Calculated properties

Compound	Space group	Theory	Total magnetic moment per atom [μB/atom]
triclinic Tl2AgBSe4	P-1, #2	r2SCAN+rVV10	0.00